hexagonal Ti₄InAlC₂ in No. 187, N substitutional on C (N_C), substitution level 1/8 by AM05 → density of states within about 0.4 eV of the Fermi level 0.374 states/eV per atom
orthorhombic AlZn in No. 51 by r2SCAN → density of states within about 0.4 eV of the Fermi level 0.338 states/eV per atom
IrNi3Ge2Si2 in Pm, As substituting for Si (6-fold site), 12.5% As by PBE → density of states within about 0.4 eV of the Fermi level 0.309 states/eV per atom
orthorhombic Ti₂TaVSi₄ in No. 25, Nb substitutional on vanadium (Nb_V), substitution level 1/4 by PBEsol → density of states within about 0.4 eV of the Fermi level 0.566 states/eV per atom
Fe₇Mo₆ mu phase by LDA → density of states within about 0.4 eV of the Fermi level 1.257 states/eV per atom, spin polarisation near the Fermi level -4.57 %, largest spin moment on one atom 0.627 μB
Si4GeC3 in P-43m by PBE → density of states within about 0.4 eV of the Fermi level 0.122 states/eV per atom
inverse perovskite Sm₃InN by PBE → density of states within about 0.4 eV of the Fermi level 3.466 states/eV per atom, spin polarisation near the Fermi level 79.65 %, largest spin moment on one atom 5.407 μB
L21 TiNi₂In by WC → density of states within about 0.4 eV of the Fermi level 0.805 states/eV per atom
rhombohedral SnSb₂S₂Te₂ in No. 166, neutral Sb vacancy (V_Sb), 28-atom supercell by r2SCAN → density of states within about 0.4 eV of the Fermi level 0.363 states/eV per atom
WSiC2 in P63mc, neutral C vacancy (3-fold site), 32-atom cell by PBE → density of states within about 0.4 eV of the Fermi level 0.424 states/eV per atom
monoclinic Ti₅NbN₆ in No. 12 by optB88-vdW → density of states within about 0.4 eV of the Fermi level 0.423 states/eV per atom
CoNi3Si8 in Cmmm by r2SCAN → density of states within about 0.4 eV of the Fermi level 0.190 states/eV per atom
monoclinic SnSi₄C₂Ge₃ in No. 8, neutral Si vacancy (V_Si) (site 3 of 4), 30-atom supercell by r2SCAN → density of states within about 0.4 eV of the Fermi level 0.188 states/eV per atom
MoVS2Te2 in P-6m2 by PBE+D3(BJ) → density of states within about 0.4 eV of the Fermi level 0.483 states/eV per atom, spin polarisation near the Fermi level -19.09 %, largest spin moment on one atom 0.656 μB
tetragonal ScV₄N₅ in No. 123, neutral N vacancy (Vac_N) (3-fold site), 30-atom supercell by PBE → density of states within about 0.4 eV of the Fermi level 0.631 states/eV per atom, spin polarisation near the Fermi level 0.59 %, net spin moment of the cell 0.786 μB, largest spin moment on one atom 0.345 μB
hexagonal NbS₂ in No. 194 by optB86b-vdW (remark: doubtful) → density of states within about 0.4 eV of the Fermi level 0.682 states/eV per atom
rhombohedral NaTiO₂ in No. 160 by PBEsol → density of states within about 0.4 eV of the Fermi level 0.459 states/eV per atom
rock-salt TiC in Fm-3m, W substituting for Ti, 1 in 16 by LDA → density of states within about 0.4 eV of the Fermi level 0.217 states/eV per atom
NbSSe in P-6m2, neutral Nb vacancy (next to 6 Se), 24-atom cell by MS2 (remark: doubtful) → density of states within about 0.4 eV of the Fermi level 0.554 states/eV per atom
β-Sn in I41/amd by revPBE → density of states within about 0.4 eV of the Fermi level 0.468 states/eV per atom
hcp Al in No. 194 by PBE → density of states within about 0.4 eV of the Fermi level 0.419 states/eV per atom
delta-HfN, P substitutional on N (P_N), substitution level 1/16 by r2SCAN → density of states within about 0.4 eV of the Fermi level 0.285 states/eV per atom
tetragonal HfZr₄N₅ in No. 87, neutral native N interstitial (Nᵢ), 30-atom supercell by PBEsol → density of states within about 0.4 eV of the Fermi level 0.274 states/eV per atom
fluorite-type PtSn2 in Fm-3m, neutral Sn-on-Pt antisite, 24-atom cell by PBEsol (remark: doubtful) → density of states within about 0.4 eV of the Fermi level 0.490 states/eV per atom